crystal	system	theory	result
first transition state (TS1) along the pathway by which HF breaks the Ti–O bond of Ti(OH)3-OTi(OH)3 (a cluster representing TiO2) in water	3 further explicit waters, etchant at 1 mol/L, a path on which the metal first binds the new group; at this point: Ti-F forms and H transfer	ωB97M-V/SMD//B3LYP-D4	WBI(Ti–O_leaving) 1.1
the second transition state in the aqueous cleavage of the Ti-N bond of Ti(OH)3-NHTi(OH)3 (a cluster model of the oxidised surface of a nitride of Ti) by H2SO4	3 further explicit waters, etchant at 1 mol/L, its parts already together, a path on which the metal first binds the new group; at this point: Ti-O forms	ωB97M-V/SMD//B3LYP-D4	Wiberg bond order (WBO) of the forming titanium–oxygen bond 0.11